amorphous SiO2 with 4.1 OH/nm², band of the rock of CH3 bonded to C (mixed with the rock of CH3 bonded to N; C-C stretch of CH3 bonded to C; the highest in wavenumber of 3 such; 3 modes per cell) at the reacting site before the step O-H* + O-Hf(NEtMe)3* → (O)2Hf(NEtMe)2* + HNEtMe (earlier: Hf(NEtMe)4 binds at O-H and loses NEtMe as HNEtMe), lateral cell size 1.5 nm²; r²SCAN+rVV10 (remark: such values missed their lab check in r2SCAN+rVV10; one small patch, and a learned potential made the glass); intensity-weighted centroid of the harmonic frequencies: 1078 cm-1